Computed values

With DFT-HSE06, we obtain for Zr4PtCu (space group I422) a density of states within about 0.2 eV of the Fermi level of 0.769 states/eV per atom.
With optB88-vdW, we obtain for monoclinic Fe<sub>4</sub>ZnGa (space group C2/m) a density of states within about 0.2 eV of the Fermi level of 0.404 states/eV per atom, a spin polarisation near the Fermi level of 16.63 % and a largest spin moment on one atom of 2.262 μB.
With DFT-r2SCAN, we obtain for the (100) surface plane of monoclinic Ca<sub>2</sub>Pd<sub>6</sub>Sb (space group C2/m) (4.7 Å thick) (remark: doubtful) a density of states within about 0.2 eV of the Fermi level of 0.402 states/eV per atom.
Calculations on TmPd2Si2 (space group I4/mmm, No. 139) with DFT-HSE06 yield a density of states within about 0.2 eV of the Fermi level of 0.904 states/eV per atom, a spin polarisation near the Fermi level of -52.94 % and a largest spin moment on one atom of 1.278 μB.
Calculations on orthorhombic Ti<sub>2</sub>NbSi<sub>6</sub> (space group C222) with DFT-PBEsol yield a density of states within about 0.2 eV of the Fermi level of 0.307 states/eV per atom, a shear modulus (Hill average) of 138.7 GPa, a Young's modulus (Hill average) of 325.3 GPa, a Poisson's ratio (Hill average) of 0.173, a longitudinal speed of sound in a polycrystal of 8.635 km/s and a transverse speed of sound in a polycrystal of 5.430 km/s.
With rev-vdW-DF2, we obtain for the (001) surface plane of orthorhombic BaSrGe<sub>3</sub> (space group Cmcm) (8.4 Å thick) a density of states within about 0.2 eV of the Fermi level of 0.438 states/eV per atom.
With DFT-PBEsol, we obtain for the (110) surface plane of tetragonal CaRhN (space group P4/mmm) (12.6 Å thick) a density of states within about 0.2 eV of the Fermi level of 0.407 states/eV per atom.
Calculations on the (110) surface of rock-salt SnAs (space group Fm-3m) (12.1 Å film) with DFT-r2SCAN (remark: doubtful) yield a density of states within about 0.2 eV of the Fermi level of 0.385 states/eV per atom.
With DFT-HSE06, we obtain for the (001) surface plane of tetragonal V<sub>3</sub>Cu<sub>2</sub> (space group I4/mmm) (6.9 Å thick) a density of states within about 0.2 eV of the Fermi level of 0.893 states/eV per atom.
Calculations on the (001) surface plane of orthorhombic BaPtAl<sub>2</sub> (space group Cmcm) (3.7 Å thick) with DFT-PBEsol yield a density of states within about 0.2 eV of the Fermi level of 0.866 states/eV per atom.
Calculations on the (11-20) surface plane of rhombohedral Zr<sub>2</sub>Ni<sub>3</sub>Sn<sub>2</sub> (space group R3m) (10.9 Å thick) with DFT-HSE06 yield a density of states within about 0.2 eV of the Fermi level of 0.312 states/eV per atom.
Calculations on the (11-20) surface plane of rhombohedral Sc<sub>2</sub>InS (space group R-3m) (7.1 Å thick) with r2SCAN+D3(BJ) yield a density of states within about 0.2 eV of the Fermi level of 0.666 states/eV per atom.